{"formula": "the reaction acac* → CH3C(O)CHC(CH2)O* + H* on Si-terminated IrSi(011) (axes b < a < c)", "case": "acac: acetylacetonate", "xc": "rev-vdW-DF2", "remark": "not checked against measurements", "reaction energy relative to isolated adsorbed species, without coadsorbate interactions [eV]": -0.31}